Q: What does DFT (r2SCAN) give for substitutional tin (Sn_Ga) near the interface in an amorphous HfO2-on-InGaZnO4 stack, both layers amorphous (distance to interface 1 = 6.2 Å, in a-InGaZnO4, O coordination number 4) (remark: one site in one model; shallow levels aren't counted)?
A: The stable charge across the gap of amorphous InGaZnO4 is 1 e.

Task: estimate the hybrid DFT (HSE06) result for V_Al + 3 H near the a-Al2O3/a-InGaZnO4 interface (1.8 Å into the a-Al2O3 from interface 1) (remark: one site in one model; shallow levels aren't counted).
Answer: stable charge across the gap of amorphous InGaZnO4 0.00 e

Q: What does DFT (r2SCAN) give for carbon on the oxygen site with added hydrogen near the interface of a-SiO2 on a-InGaZnO4 (2.2 Å into the a-InGaZnO4 from interface 2) (remark: one site in one model; shallow levels aren't counted; the passivant doesn't stay bonded at the defect; includes a wider rearrangement of the stack)?
A: The stable charge across the gap of amorphous InGaZnO4 is 7 e.